Computed values

formula; system; method; remark; surface-modification-induced change in vacuum level relative to the electrostatic potential at the slab center [eV]
HCl-adsorbed α-quartz SiO2(0001) (2.8 molecules/nm², initially bare with Si–O–Si termination); periodic surface cell, 1.44 nm² in area; rev-vdW-DF2//r2SCAN+rVV10; a rebuilt layer, which a real surface needn't reach; -0.24